First-principles data

amorphous phase of SrTiO3, reaction Ti-O + NH3 → Ti-NH2 + H-O of one molecule with one Ti-O bond, at one 1.77 Å bond picked for a low transition state, with the attacked Ti bonded to 5 O, and the leaving O to 1 Ti and 3 Sr at angles of 91°, 100° and 147° to the bond, at the transition state by r2SCAN+rVV10 (remark: a learned potential made the glass; other bonds change too; the attacked bond doesn't fully break) -> atoms-in-molecules (AIM) charge on the Ti undergoing attack 2.23 e, AIM charge on the departing oxygen atom -1.35 e, net Bader charge on the reacting molecule's N -1.41 e, atoms-in-molecules (AIM) net charge of the transferred hydrogen 0.52 e